Computed values

ordered AlSb0.5As0.5 (P-4m2, no. 115), Hf_Al, an ordered alloy / r2SCAN+rVV10 / shortest Hf–As bond length, q = 0: 2.61 Å / Hf off-site displacement, q = 0: 0.29 Å